## rhombohedral AuCd [R-3m], keeping the AuAg lattice
r2SCAN results
computed band gap: 0.00 eV

## monoclinic Lu2BiAsO8 [C2], keeping the Lu2BiSbO8 lattice
r2SCAN results
lowest optical phonon at the zone centre (negative if imaginary): 91.51 cm⁻¹
mean electronic relative permittivity: 4.625
long-wavelength refractive index (mean over directions): 2.151

## rhombohedral CaMgTl2Br6 [R-3]
r2SCAN results
hole mass (harmonic mean over directions): 2.638 m_e
shear modulus (Hill average): 5.38 GPa
Young's modulus (Hill average): 15.03 GPa
elastic constant C11: 38.78 GPa
elastic constant C12: 25.51 GPa
elastic constant C13: 16.14 GPa

## CuHf2P3 [P-4m2]
HSE06 results
density of states within about 0.2 eV of the Fermi level: 0.212 states/eV per atom
shear modulus (Hill average): 44.72 GPa
Young's modulus (Hill average): 120.9 GPa
elastic constant C11: 226.4 GPa
elastic constant C12: 103.7 GPa
elastic constant C13: 84.86 GPa

## SrZnCdF6 [P312]
G0W0+BSE results
binding energy of the lowest direct exciton: 1.633 eV
refractive index at 589 nm with excitons: 1.493

## tetragonal ScPt2Cu [I4/mmm]
RPA@r2SCAN results
formation energy: -0.89 eV/atom

## Ti3VRh2Pt2 [Fmmm]
MACE-MPA-0 (machine-learned potential) results
remark: not the ground state
volume: 15.0 Å³/atom

## monoclinic Sc4TiO8 [C2/m], (010) in-plane biaxial strain of -1.5%
DD-r2SCANH results
computed band gap: 5.22 eV